DFT results

Within LAK with a full core hole on r²SCAN geometries, an O atom (neighbours Ga at 1.81 Å (which has 4 O), Ga at 1.81 Å (4 O); 2.89 Å from the defect) at an O vacancy (charge 0; the missing O was bonded to 3 Ga; nearest metals Ga at 1.4 Å, Ga at 1.5 Å, Ga at 2.3 Å, Ga at 3.2 Å and Ga at 3.6 Å) in amorphous Ga2O3 (remark: such values missed their lab check; a learned potential made the glass) is found to have a shift in the O K-edge absorption threshold with respect to the same atom without the defect of -0.99 eV and a ΔE_centroid (O K-edge XAS, relative to the same atom without the defect) of -0.48 eV.
An O atom (of a hydroxyl; neighbours Ga at 2.02 Å (which has 5 O), In at 2.28 Å (6 O), In at 2.33 Å (5 O); H at 0.983 Å; 0.98 Å from the defect) at interstitial H (charge +1; as a hydroxyl; nearest metals In at 2.5 Å, In at 2.7 Å, In at 2.7 Å, Ga at 2.7 Å and Ga at 2.8 Å) in amorphous InGaZnO4 was studied in LAK with a full core hole on r²SCAN geometries (remark: such values missed their lab check; a learned potential made the glass), where its shift in the O K-edge absorption threshold with respect to the same atom without the defect equals 2.04 eV and its ΔE_centroid (O K-edge XAS, relative to the same atom without the defect) equals 1.07 eV.
An O atom (of a hydroxyl; neighbours Zn at 2.08 Å (which has 5 O), In at 2.27 Å (6 O), In at 2.32 Å (6 O); H at 0.971 Å; 0.97 Å from the defect) at interstitial H (charge +1; as a hydroxyl; nearest metals Zn at 2.4 Å, In at 2.5 Å, In at 2.8 Å, Ga at 2.9 Å and Zn at 2.9 Å) in amorphous In-Ga-Zn oxide (In:Ga:Zn = 1:3:2) was studied in r²SCAN with half a core hole (remark: such values missed their lab check; a learned potential made the glass), where its shift in the O K-edge absorption threshold with respect to the same atom without the defect equals 2.41 eV and its ΔE_centroid (O K-edge XAS, relative to the same atom without the defect) equals 1.32 eV.
An O atom (of a hydroxyl; neighbours Zn at 2.01 Å (which has 4 O), Zn at 2.12 Å (4 O), In at 2.14 Å (5 O); H at 1.011 Å; 1.01 Å from the defect) at interstitial H (charge +1; as a hydroxyl; nearest metals Zn at 2.3 Å, Zn at 2.4 Å, Zn at 2.4 Å, In at 2.5 Å and Zn at 2.6 Å) in amorphous In-Ga-Zn oxide (In:Ga:Zn = 1:1:4) was studied in r²SCAN with half a core hole (remark: such values missed their lab check; a learned potential made the glass; includes a lasting rearrangement of the glass), where its shift in the O K-edge absorption threshold with respect to the same atom without the defect equals 1.67 eV and its ΔE_centroid (O K-edge XAS, relative to the same atom without the defect) equals 1.86 eV.
Within LAK with a full core hole on r²SCAN geometries, an O atom (of a hydroxyl; neighbours In at 2.07 Å (which has 6 O), In at 2.26 Å (6 O); H at 0.984 Å; 0.98 Å from the defect) at interstitial H (charge +1; as a hydroxyl; nearest metals Ga at 2.4 Å, In at 2.6 Å, In at 2.9 Å, In at 3.1 Å and In at 3.3 Å) in amorphous phase of In-Ga-Zn-O with 10:1:1 cation stoichiometry (remark: such values missed their lab check; a learned potential made the glass; includes a lasting rearrangement of the glass) is found to have a shift in the O K-edge absorption threshold with respect to the same atom without the defect of 2.39 eV and a ΔE_centroid (O K-edge XAS, relative to the same atom without the defect) of 1.09 eV.
An O atom (of a hydroxyl; neighbours Zn at 1.99 Å (which has 5 O), In at 2.21 Å (6 O), In at 2.45 Å (6 O); H at 0.967 Å; 0.97 Å from the defect) at interstitial H (charge +1; as a hydroxyl; nearest metals Zn at 2.5 Å, Ga at 2.5 Å, In at 2.6 Å, In at 2.8 Å and In at 2.9 Å) in amorphous In-Ga-Zn oxide (In:Ga:Zn = 3:1:2) was studied in r²SCAN with half a core hole (remark: such values missed their lab check; a learned potential made the glass), where its shift in the O K-edge absorption threshold with respect to the same atom without the defect equals 2.49 eV and its ΔE_centroid (O K-edge XAS, relative to the same atom without the defect) equals 1.24 eV.
Within r²SCAN with half a core hole, an O atom (of a hydroxyl; neighbours Zn at 2.12 Å (which has 4 O), In at 2.22 Å (6 O), In at 2.23 Å (5 O); H at 0.975 Å; 0.97 Å from the defect) at interstitial H (charge +1; as a hydroxyl; nearest metals In at 2.5 Å, Zn at 2.6 Å, In at 2.8 Å, In at 2.8 Å and Zn at 2.8 Å) in amorphous phase of In-Ga-Zn-O with 3:1:1 cation stoichiometry (remark: such values missed their lab check; a learned potential made the glass; includes a lasting rearrangement of the glass) is found to have a shift in the O K-edge absorption threshold with respect to the same atom without the defect of 2.57 eV and a ΔE_centroid (O K-edge XAS, relative to the same atom without the defect) of 1.56 eV.
Within LAK with a full core hole on r²SCAN geometries, an O atom (neighbours Zn at 1.97 Å (which has 4 O), In at 2.13 Å (6 O), Zn at 2.13 Å (4 O), In at 2.15 Å (5 O); 2.89 Å from the defect) at an O vacancy (charge +2; the missing O was bonded to 2 Ga and 1 Zn; nearest metals Zn at 2.1 Å, Ga at 2.3 Å, Ga at 2.8 Å, Zn at 3.1 Å and In at 3.1 Å) in amorphous phase of In-Ga-Zn-O with 2:1:2 cation stoichiometry (remark: such values missed their lab check; a learned potential made the glass) is found to have a shift in the O K-edge absorption threshold with respect to the same atom without the defect of -0.19 eV and a ΔE_centroid (O K-edge XAS, relative to the same atom without the defect) of 0.21 eV.
An O atom (neighbours Ga at 1.85 Å (which has 4 O), Ga at 1.85 Å (4 O), Zn at 2.02 Å (3 O); 3.46 Å from the defect) at an O vacancy (charge 0; the missing O was bonded to 1 Ga and 2 Zn; nearest metals Ga at 1.5 Å, Zn at 1.6 Å, Zn at 2.6 Å, Ga at 2.9 Å and Zn at 3.7 Å) in amorphous phase of In-Ga-Zn-O with 1:3:6 cation stoichiometry was studied in r²SCAN with half a core hole (remark: such values missed their lab check; a learned potential made the glass; includes a lasting rearrangement of the glass), where its shift in the O K-edge absorption threshold with respect to the same atom without the defect equals -0.75 eV and its ΔE_centroid (O K-edge XAS, relative to the same atom without the defect) equals 0.12 eV.